Ca5Au2 (312) surface in C2/c
functional: DFT-r2SCAN
work function: 2.9 eV

Ce6HoO12 in R-3, (0001) surface
functional: DFT-r2SCAN
work function: 3.5 eV

Sc3N2S (10-10) surface in P63/mmc
functional: r²SCAN+rVV10
work function: 2.9 eV

IrSb in P63/mmc, (10-10) surface
functional: DFT-r2SCAN
work function: 4.8 eV

FeSb2O6 (112) surface in P42/mnm
functional: DFT-r2SCAN
work function: 4.7 eV

Sc2Zr3N4 in P-3m1, (10-14) surface
functional: DFT-r2SCAN
work function: 2.8 eV

orthorhombic perovskite SrOsO3 (100) surface
functional: DFT-r2SCAN
work function: 4.7 eV

Ba8La in I4/mmm, (110) surface
functional: DFT-r2SCAN
work function: 2.3 eV

Cs2Hf3Se6 (10-1) surface in C2/m
functional: r²SCAN+rVV10
work function: 2.7 eV

ScRuB2 (101) surface in Pnma
functional: DFT-r2SCAN
work function: 2.9 eV

Mn4RuGa5 (110) surface in P4/mmm
functional: DFT-r2SCAN
work function: 4.6 eV

Ba3Ca4 in I4/mmm, (107) surface
functional: DFT-r2SCAN
work function: 2.5 eV

SrZnGe in P-6m2, (0001) surface
functional: DFT-r2SCAN
work function: 1.6 eV

C40 titanium disilicide (11-21) surface in P6222
functional: DFT-r2SCAN
work function: 4.1 eV
measured: TiSi2 (Fddd): work function = 3.95 eV

Pd6Ag3Ge in P21/m, (001) surface
functional: DFT-r2SCAN
work function: 4.4 eV

Sc2Ni4Ga3 (130) surface in Cmce, no spin
functional: DFT-r2SCAN
work function: 4.2 eV